HSE06 predicts that Cs12Ag5BiCuV5Te24 in P1, triclinic has a theoretical bandgap of 1.32 eV.
rev-vdW-DF2 predicts that Co4CuGa9Ge2 in P2 has a theoretical bandgap of 0.00 eV.
r²SCAN gives Ba2LaN2 in R-3m a theoretical bandgap of 0.00 eV.
DD-r2SCANH with spin-orbit coupling predicts that Ga3F8 in C2/m, monoclinic has a theoretical bandgap of 8.70 eV.
Experimentally, HgTe (phase not stated) has a band gap of 0.0 eV (zero-gap material). HSE06 gives cinnabar-type HgTe a theoretical bandgap of 0.96 eV.
HSEsol predicts that KGd3O2NI3 in Fmmm, orthorhombic has a theoretical bandgap of 3.15 eV.
HSE06 predicts that Lu2O2Se in P63/mmc, hexagonal has a theoretical bandgap of 3.01 eV.
r²SCAN predicts that VAs2 in I4/mcm, tetragonal (ISPIN = 1) has a theoretical bandgap of 0.00 eV.
HSE06 gives Be3GePN5 in C2 a theoretical bandgap of 4.68 eV.
HSE06 predicts that Be12BC7 in R-3, rhombohedral has a theoretical bandgap of 2.38 eV.
HSE06 predicts that NaIrSeS in P3m1, trigonal has a theoretical bandgap of 2.01 eV.
r2SCAN+rVV10 gives Cs2CaH4 in I4/mmm, tetragonal a theoretical bandgap of 3.36 eV.
HSE06 predicts that Ca2AgN in R-3m, rhombohedral has a theoretical bandgap of 0.00 eV.
r²SCAN predicts that K2NaSrCaY3Mn4O16 in P-1 has a theoretical bandgap of 0.58 eV.
HSE06 gives Gd3O(CO3)3(OH) in P31c, trigonal a theoretical bandgap of 6.29 eV.
HSEsol predicts that Cs8Ta7ReSi8S40 in P1, triclinic has a theoretical bandgap of 1.19 eV.
Measurements on In2O3 (Ia-3) find a band gap of 2.8 eV (indirect). HSE06 gives In2O3 in R-3, rhombohedral a theoretical bandgap of 2.54 eV.
r²SCAN gives Os2Ga5Si in P1, triclinic (ISPIN = 1) a theoretical bandgap of 0.10 eV.
Experimentally, Pd2Si (P-62m) has a band gap of 0 eV (a metal, no gap). r²SCAN gives Pd2Si in I4/mmm, tetragonal a theoretical bandgap of 0.00 eV.
G0W0 with spin-orbit coupling predicts that BaNb2MoO6 in Cmcm, orthorhombic has a theoretical bandgap of 2.01 eV.
HSE06 gives FeTiTe in F-43m, cubic a theoretical bandgap of 2.03 eV.
HSE06 gives Ba8Pd8O23 in P-1 a theoretical bandgap of 2.14 eV.
HSE06 gives BeRh2O4 in Fd-3m, cubic a theoretical bandgap of 3.11 eV.
DD-RSH-CAM with spin-orbit coupling gives Cu3PSe2S2 in C2 a theoretical bandgap of 1.69 eV.
r²SCAN gives Hf5Ge4 in Pnma a theoretical bandgap of 0.00 eV.
HSE06 gives Tl2MgS2 in Ibam, orthorhombic a theoretical bandgap of 1.99 eV.
an optimally tuned hybrid with spin-orbit coupling predicts that CdHfO3 in Pnma has a theoretical bandgap of 4.56 eV.
HSE06 predicts that Cs3Y2I9 in C2/c, monoclinic has a theoretical bandgap of 3.67 eV.
HSE06 gives CsBa6HfRu4O18 in R3m, rhombohedral a theoretical bandgap of 1.60 eV.
an optimally tuned hybrid with spin-orbit coupling predicts that Be2SnSiP4 in Pmn21, orthorhombic has a theoretical bandgap of 1.37 eV.
r2SCAN+rVV10 gives CsCdBi in P4/nmm a theoretical bandgap of 0.00 eV.
HSE06 gives NiSnF8 in C2/m, monoclinic a theoretical bandgap of 2.47 eV.